Q: What does r2SCAN-D4//ωB97X-D3(BJ) give for the process e⁻ + AlCl(NH2) → AlCl⁻ + NH2 (DEA, gas phase) (remark: not checked against measurements)?
A: The thermochemical threshold energy at 0 K is 2.33 eV.

Task: estimate the ωB97M-V//ωB97X-D3(BJ) result for the gas-phase ion-pair formation e⁻ + SnF4(thf) → SnF3(thf)⁺ + F⁻ + e⁻ (thf: tetrahydrofuran) (remark: not checked against measurements).
Answer: thermochemical threshold energy at 0 K 8.86 eV